First-principles data

Calculations on KIn$_2$P$_2$ (space group P2/m) with r²SCAN yield a net magnetic moment of 0.00 μB per atom. With r²SCAN, we obtain for K$_3$GaO$_3$ (space group C2/m) a net magnetic moment of 0.00 μB per atom.